formula, system, theory, remark, "Si 2p3/2 BE (vs. E_vac of the adsorbate-free surface, one-point calibration to experiment) [eV]", Si 2p3/2 chemical shift referenced to the substrate's own Si 2p3/2 line [eV]
"Si(100)-(2×1), with one H on each dimer atom", "surface Si atom (bonded to H and Si, and to 2 C of the adsorbate; 2.4 Å above the adsorbate-free surface's top heavy atom) beside reacted InMe3 (split into CH3In (on Si) and 2 × CH3 (on Si)), coverage 0.85 per nm²", HSE06 ΔSCF on r²SCAN+rVV10 geometries, "its lab check passed, but had no case like this; other products may be lower", 104.87, 0.96